Simulation summary

- low-density a-InGaZnO₄ (ρ = 5.24 g/cm³), Zn atom (bonded to 3 O; to 4 O without the defect; 2.51 Å from the defect) at an O vacancy (charge 0; the missing O was bonded to 2 Ga and 2 Zn; nearest metals Ga at 1.5 Å, Ga at 1.6 Å, Zn at 2.5 Å, Zn at 3.3 Å and Zn at 3.6 Å): HSE06 on r²SCAN geometries (remark: such values missed their lab check; a learned potential made the glass) nuclear quadrupole coupling constant C_Q of ⁶⁷Zn 54.2 MHz